formula  space group  case  theory  remark  result
hexagonal gallium mononitride  -  scandium substitutional on gallium neighboring a missing gallium atom (ScGa–VGa), charge -2, spin 1/2, about C1 symmetry, nucleus: Ga with 4 N at 1.92 to 1.96 Å, 1.92 Å from the atom with the most spin, the lower in isotropic coupling's size of 2 such  DD-PBE0 on HSE06 geometries  the isotropic part lacks core polarization  A_iso(⁶⁹Ga) -97.1 MHz; axial hyperfine coupling constant b of ⁶⁹Ga (with A∥ = a + 2b) 0.94 MHz
amorphous Ga-Zn oxide (Ga:Zn = 2:1)  -  O atom (neighbours Ga at 1.86 Å (which has 4 O), Ga at 1.87 Å (4 O), Ga at 1.89 Å (5 O)), defect-free, quenched sample 5, 1 eV broadening, energy scale calibrated to ZnO's measured peak  r²SCAN with half a core hole  such values missed their lab check; a learned potential made the glass  oxygen K-edge photoabsorption onset (defined by σ reaching 0.25 Mb) 533.43 eV; O K-edge XAS centroid (528–548 eV) 539.69 eV; photon energy of the 1st of 2 absorption maxima at the oxygen K edge 538.5 eV; O K-edge absorption peak energy (2nd of 2 peaks) 540.2 eV
TiSi  Pnma  Bi on Si's site  RPBE on r²SCAN geometries  not checked against measurements  defect formation energy of dissolved Bi, chemical potentials fixed by bulk Bi and bulk Si 3.37 eV
second intermediate in the aqueous cleavage of the Zr-N bond of Zr(OH)3-NHZr(OH)3 (a cluster model of the oxidised surface of a nitride of Zr) by HF2⁻  -  3 further explicit waters, etchant at 1 mol/L, a path on which the metal first binds the new group; at this point: with the bond whole and a new group other than water on the metal  B3LYP-D4/C-PCM  -  distance between the central Zr and the leaving N 2.253 angstrom
vacant O site with NH introduced, near the interface of amorphous HfO2 on amorphous In2O3  -  at a depth of 1.0 Å in amorphous HfO2 from interface 1  HSE06  one site in one model; shallow levels aren't counted; the passivant doesn't stay bonded at the defect; the defect moves or rebonds away from this site; a nearby site is lower; a lower state of another sort isn't counted; includes a wider rearrangement of the stack; a more oxidized form may be more stable; its depth differs with its charge  thermodynamically stable charge state with EF at the valence band maximum of amorphous In2O3 6 e
cubic ordered In0.25Al0.75As  #215  cadmium substitutional on aluminum (CdAl), chemically ordered alloy  HSE06  -  minimum Cd–As interatomic distance in charge state 0 2.58 angstrom; off-center distance of the Cd dopant, charge state 0 0.07 angstrom; minimum Cd–As interatomic distance in charge state -1 2.60 angstrom; off-center distance of the Cd dopant, charge state -1 0.01 angstrom
TaB2  P6/mmm  F trapped at a vacancy of B, F next to 1 B, including the vacancy's formation, F taken from F2 gas, removed B referred to the pure element  RPBE on rescaled r²SCAN geometries  not checked against measurements; the real crystal is probably full of vacancies, unlike this ideal one  heat of solution without zero-point correction 1.38 eV; ΔE_sol (with r2SCAN ZPE correction) 1.43 eV
tetragonal strontium titanium trioxide  -  silver substitutional on titanium (AgTi), total magnetization (μB): 1 for q = 0, 2 for q = -1  r²SCAN  one charge is never the lowest (negative U); depends on the cell's size; may include a distortion of the host itself  configuration-coordinate difference ΔQ between the q = 0 and q = -1 equilibrium geometries 1.91 amu^½ Å; ΔR_max between charge states 0 and -1 0.12 angstrom
clean (111) surface of copper  -  one impact of a neutral 35 eV Ar atom, θi = 0° from the normal, aim point 0.1 Å off the center of the widest top-layer gap, impact parameter b = 1.36 Å (top Cu) and 1.47 Å (top Cu), T_slab = 0 K, depth = 0 at the topmost host atom, positive downward  r²SCAN molecular dynamics  one trajectory, not a mean  potential energy change at 280.1 fs 12.92 eV; potential energy change at 531.2 fs 8.01 eV
diamond cubic Si  Fd-3m  N on Si's site next to Sb on Si's site, in its lowest form at each charge  r²SCAN  -  lowest principal elastic dipole moment at charge 0 (positive sign: defect expands the lattice) -13.7 eV; second-largest principal component of the elastic dipole tensor for charge state 0 (positive if the defect expands the lattice) -13.7 eV; largest eigenvalue of the defect force-dipole tensor at charge 0 (positive when the defect expands the lattice) 7.6 eV
amorphous indium gallium zinc oxide with an atomic ratio of In:Ga:Zn = 4:1:1  -  12 non-hydroxyl O atoms (those within 4 Å of the defect) at interstitial H (charge +1; as a hydroxyl; nearest metals Zn at 2.4 Å, Ga at 2.5 Å, In at 2.6 Å, In at 2.8 Å and In at 2.9 Å)  r²SCAN  not checked against measurements; a learned potential made the glass; without the cell's charged background, about 0.2 eV higher per unit of positive charge  mean initial-state O 1s core-level shift (CLS) in binding energy vs. the same atoms without the defect 0.09 eV
H3PO4-induced splitting of Si(CH3)(OH)2-NHSiH3 (SiCN model cluster) at its Si–N bond with H3O⁺ as co-reactant under aqueous conditions  -  1 M pre-complexed etchant, +3 explicit H2O, associative route  ωB97M-V/C-PCM//B3LYP-D4  this method missed its lab check; ωB97M-V's Si-N barriers are far below those from measured etch rates  largest free energy barrier at 25 °C measured from the reactants or any preceding minimum 48.3 kJ/mol; log10 of the Eyring rate constant per bond (s⁻¹) at 25 °C and 1 M preassociated etchant 4.3